Simulation summary

N diffusion along the Σ5(210)[001] STGB in fcc Ir by DFT (PBEsol) (remark: the same calculation in r2SCAN missed its lab check) -> E_seg relative to the most stable bulk Ir site (negative = bound) -1.41 eV